First-principles data

tetragonal GeHfTi (space group I4/mmm, tetragonal), (001) surface plane, 7.4 Å film by optPBE-vdW (remark: doubtful: it includes the strain energy of another functional's geometry) -> surface energy 1.88 J/m2
hexagonal GaOSc₃ (space group P6₃/mmc, hexagonal), (10-10) surface plane, 21.0 Å film by DFT-HSE06 (remark: doubtful: it includes the strain energy of another functional's geometry) -> surface energy 1.28 J/m2
rhombohedral CoNiSi₃Ta (space group R3m, rhombohedral), (11-20) surface plane, 5.8 Å film by DFT (LDA) (remark: doubtful: it includes the strain energy of another functional's geometry) -> surface energy 2.43 J/m2
orthorhombic La₂NiY (space group Pnma, orthorhombic), (001) surface plane, 9.4 Å film by DFT-PBEsol -> surface energy 0.94 J/m2
Ge3C (space group R-3m), (11-20) surface, 5.4 Å film by DFT (LDA) (remark: doubtful: it includes the strain energy of another functional's geometry) -> surface energy 0.68 J/m2
tetragonal CoCrV₄ (space group P4/mmm, tetragonal), (110) surface plane, 8.2 Å film by DFT-HSE06 (remark: doubtful: it includes the strain energy of another functional's geometry) -> surface energy 2.99 J/m2
orthorhombic AlNi₄ (space group Imma, orthorhombic), (100) surface plane, 7.6 Å film by DFT-HSE06 (remark: doubtful: it includes the strain energy of another functional's geometry) -> surface energy 1.69 J/m2
trigonal LiLuTe₂ (space group P-3m1, trigonal), (11-20) surface plane, 4.2 Å film by DFT-HSE06 -> surface energy 0.35 J/m2